DFT results

Formula  System  Functional  Remark  Result
CH₂C(C)OH* dissociation to CHC(C)OH* + H* at the (211) surface of iridium  -  optB88-vdW//rev-vdW-DF2  the same calculation in rev-vdW-DF2 missed its lab check  Ea from the adsorbed reactant 0.07 eV
CCHCH₂CCCH₂CH₂CHO* dissociation to CCHCH₂CCCH₂CH₂CO* + H* at the (0001) surface of ruthenium  -  RPBE//rev-vdW-DF2  -  Ea from the adsorbed reactant 0.29 eV
reaction Mo(N(CH3)2)2(NH3)* → Mo(N(CH3)2)2* + NH3* on Mo/N-terminated β-Mo2N(001)  -  r2SCAN+rVV10//rev-vdW-DF2  the same calculation in rev-vdW-DF2 missed its lab check  Ea from the adsorbed reactant 1.34 eV
COOH* dissociation to COH* + O* at the (211) surface of rhodium  -  r2SCAN+rVV10//rev-vdW-DF2  the same calculation in rev-vdW-DF2 missed its lab check; the slab's lower magnetic state isn't used  Ea from the adsorbed reactant 1.32 eV
the reaction SiF2CH3* → CH3* + SiF2* on Si-terminated C49-TiSi2(021) (axes a < c < b)  -  rev-vdW-DF2  this method missed its lab check  Ea from the adsorbed reactant 1.19 eV
the reaction CHOH* → HCO* + H* on Si-terminated MnP-type RhSi(011) (axes b < a < c)  -  rev-vdW-DF2  this method missed its lab check  Ea from the adsorbed reactant 0.46 eV
reaction AlH(Cp)* → AlH* + (Cp)* on Al/Rh-terminated RhAl(110)  -  rev-vdW-DF2  this method missed its lab check  Ea from the adsorbed reactant 0.27 eV
reaction Ni(Me-amd)2* → Ni(Me-amd)* + Me-amd* on Si-terminated NiSi2(111)  Me-amd: N,N'-dimethylacetamidinate  optB88-vdW//rev-vdW-DF2  the same calculation in rev-vdW-DF2 missed its lab check  Ea from the adsorbed reactant 0.55 eV; transition-state energy relative to the gas-phase reactant -3.55 eV
dissociation of adsorbed CHNH₂ into adsorbed CHNH and H on the Co/Si-terminated CoSi(100) surface  -  optB88-vdW//rev-vdW-DF2  the same calculation in rev-vdW-DF2 missed its lab check  Ea from the adsorbed reactant 1.12 eV
reaction TaH2(Cp)* → TaH2* + (Cp)* on N-terminated ε-TaN(10-11)  -  optB88-vdW//rev-vdW-DF2  the same calculation in rev-vdW-DF2 missed its lab check; a much lower path may exist; DFT didn't follow the whole path  Ea from the adsorbed reactant 1.60 eV
SiFN(CH₃)₂(ads) → N(CH₃)₂(ads) + SiF(ads) on CoSi₂(111) with Si termination  -  r2SCAN+rVV10//rev-vdW-DF2  the same calculation in rev-vdW-DF2 missed its lab check  Ea from the adsorbed reactant 0.43 eV
Ti(CH₃)₂(ads) → Ti(CH₃)(ads) + CH₃(ads) on mixed-terminated (N/Ti) TiN(100)  -  rev-vdW-DF2  this method missed its lab check  Ea from the adsorbed reactant 1.59 eV
CH₃NH dissociation into CH₃ and NH on the Al-terminated (110) surface of γ-TiAl  -  optB88-vdW//rev-vdW-DF2  the same calculation in rev-vdW-DF2 missed its lab check  Ea from the adsorbed reactant 1.69 eV
the reaction CH3C(CH)O* → CH3CCH* + O* on Ni/Si-terminated NiSi(111)  -  optB88-vdW//rev-vdW-DF2  the same calculation in rev-vdW-DF2 missed its lab check  Ea from the adsorbed reactant 1.04 eV
reaction Mo(CH2CHCH2)(Cp)* → Mo(CH2CHCH2)* + (Cp)* on Mo(110)  -  RPBE//rev-vdW-DF2  close to its periodic image, so may depend on the cell's size; DFT didn't follow the whole path  Ea from the adsorbed reactant 1.38 eV
reaction Al(CH3CH(CH3)O)(N(CH3)2)2* → Al(CH3CH(CH3)O)(N(CH3)2)* + N(CH3)2* on Al-terminated Al3Ti(110)  -  RPBE//rev-vdW-DF2  -  Ea from the adsorbed reactant 0.56 eV; transition-state energy relative to the gas-phase reactant -0.54 eV